Computed values

formula & symmetry & case & theory & remark & result \\
\hline
Hf$_{3}$Si$_{3}$N$_{8}$ & C2 & -0.5% equibiaxial strain in (001) & DFT-PBEsol & - & energy relative to the unstrained structure 0.675 meV per atom; average in-plane stress (σ$_{xx}$ + σ$_{yy}$)/2 (tensile > 0) -1.742 GPa \\
ScC$_{2}$ & C2/m & - & SCAN+rVV10 & doubtful: it includes the strain energy of another functional's geometry & enthalpy of formation -0.41 eV/atom \\
In$_{4}$Al$_{3}$P$_{6}$Sb & R3m & fixed In$_{4}$Ga$_{3}$P$_{6}$Sb cell & hybrid DFT (HSE06) & - & calculated band gap 1.17 eV \\
GaSiSbN$_{4}$ & R3 & - & hybrid DFT (HSE06) & - & atomic volume 16.9 A^3/atom \\
Ag2HgSnSSe3 & Cm & - & PET-OMAD-S (machine-learned potential) & - & incompressibility 52 GPa \\
Co$_{3}$Ge$_{2}$S$_{2}$ & R$\bar{3}$m & [0001], [1$\bar{1}$00] shear strain component = +4.5% & DFT-PBEsol & - & near-Fermi-level density of states (DOS, window half-width ≈ 0.2 eV) 0.639 states/eV per atom; spin polarisation in the vicinity of the Fermi level 12.32 %; maximum site-projected spin moment 0.141 μ_B; energy relative to the unstrained structure 6.403 meV per atom; shearing stress 3.399 GPa \\
Ca$_{2}$ZnIn$_{2}$ & C2/m & - & hybrid DFT (HSE06) & - & enthalpy of formation -0.41 eV/atom \\
Zr$_{2}$Ti$_{2}$W$_{3}$N$_{7}$ & R3m & fixed Zr$_{2}$Ti$_{2}$Cr$_{3}$N$_{7}$ cell & DFT (r2SCAN) & - & calculated band gap 0.00 eV \\
ordered Sn$_{0.5}$Ge$_{0.5}$Pb$_{2}$ & Cm & 4 GPa & hybrid DFT (HSE06) & - & near-Fermi-level density of states (DOS, window half-width ≈ 0.2 eV) 0.132 states/eV per atom \\
CaCd$_{2}$S$_{3}$ & C2/m & - & DFT-PBEsol & - & average Cd-site bond length (6 nearest neighbors) 2.713 Å \\
AgAlSiTe$_{4}$ & I$\bar{4}$ & - & PET-OMAD-S (machine-learned potential) & - & enthalpy of formation -0.18 eV/atom \\
HfSn$_{3}$S$_{6}$Se$_{2}$ & P3m1 & - & HSE06+D3 & - & atomic volume 24.2 A^3/atom \\
Sr$_{2}$Se$_{3}$ & P$\bar{1}$ & - & DFT (r2SCAN) & without LO-TO splitting & top zone-centre optical mode 167 cm-1 \\
Cs$_{3}$Ag$_{2}$I & P4/mmm & ε_[100] = -3%, uniaxial & N12-SX & - & calculated direct band gap 1.279 eV \\
W3MoS8 & Imm2 & at 2 GPa & r2SCAN+D3(BJ) & - & length of lattice vector a 3.153 Å; cell parameter along the b axis 24.12 Å; lattice parameter c 5.462 Å; crystal density 7.227 g/cc; mean nearest-neighbour (NN) spacing 2.396 Å; shortest bond length from W to its first coordination sphere 2.391 Å \\
Nb & Im-3m & +1.8% shear strain between [110] and [001] & EAM (force field) & - & energy relative to the unstrained structure 0.588 meV per atom; shearing stress 0.578 GPa \\
HfAu$_{4}$Ag & C2/m & - & DFT-PBEsol & - & incompressibility 154 GPa \\
K$_{4}$NiPdS$_{4}$ & C2/m & -1.2% equibiaxial strain in (001) & DFT (r2SCAN) & - & energy relative to the unstrained structure 1.473 meV per atom; average in-plane stress (σ$_{xx}$ + σ$_{yy}$)/2 (tensile > 0) -0.773 GPa \\
NpAsTe & P4/nmm & - & DFT (LDA) & - & near-Fermi-level density of states (DOS, window half-width ≈ 0.2 eV) 2.959 states/eV per atom; spin polarisation in the vicinity of the Fermi level 92.72 %; maximum site-projected spin moment 3.522 μ_B \\
Sc$_{2}$LiAgTe$_{4}$ & Ima2 & - & DFT-PBEsol & - & calculated band gap 0.38 eV \\
Au$_{4}$CuBi$_{4}$ & I$\bar{4}$2m & - & HSEsol & - & calculated band gap 0.00 eV \\
Co6InSb & P4/mmm & - & DFT-PBEsol & - & total magnetic moment per atom 0.79 μ_B/atom \\
ZrSc$_{2}$Ti$_{3}$Sn$_{3}$ & Amm2 & - & DFT (r2SCAN) & - & crystal density 5.934 g/cc; mean nearest-neighbour (NN) spacing 2.844 Å; length of lattice vector a 3.912 Å; cell parameter along the b axis 12.95 Å; lattice parameter c 7.523 Å; average Sc-site bond length (11 nearest neighbors) 3.158 Å \\
Pb4GeS4Se & R3m & - & DFT (r2SCAN) & - & crystal density 7.100 g/cc; mean nearest-neighbour (NN) spacing 2.868 Å; length of lattice vector a 4.164 Å; lattice parameter c 51.81 Å; average Pb-site bond length (6 nearest neighbors) 2.996 Å \\
RhPt$_{3}$ & Pm$\bar{3}$m & +2.4% equibiaxial strain in (001) & LAK & - & atomic volume 15.9 A^3/atom \\
NbZr$_{2}$SiC$_{4}$ & P3m1 & - & DFT (LDA) & - & near-Fermi-level density of states (DOS, window half-width ≈ 0.2 eV) 0.389 states/eV per atom \\
CSe2 & P42/mnm & started as P41212 & PBEsol+D3 & doubtful: it includes the strain energy of another functional's geometry & relative energy vs. the P42/mnm polymorph -2.95 meV per atom \\
Co$_{4}$Ag$_{3}$Al & Cm & treated as non-magnetic & r2SCAN-L & - & near-Fermi-level density of states (DOS, window half-width ≈ 0.2 eV) 1.345 states/eV per atom \\
Re$_{4}$S$_{2}$Se$_{5}$Te & P3m1 & - & DFT (LDA) & - & total magnetic moment per atom 0.00 μ_B/atom \\
ZrV$_{2}$S$_{4}$ & Cm & fixed ZrV$_{2}$Se$_{4}$ cell & OFR2 & - & maximum site-projected spin moment 2.376 μ_B \\
Ba$_{3}$Mg$_{2}$Cu$_{2}$Bi$_{4}$ & P$\bar{3}$m1 & +1% equibiaxial strain in (0001) & DFT (r2SCAN) & - & ε$_{zz}$ (z normal to the (0001) plane) -0.658 % \\
ordered Mo$_{0.5}$W$_{0.5}$B$_{2}$ & R3m & - & GAM & - & atomic volume 8.8 A^3/atom \\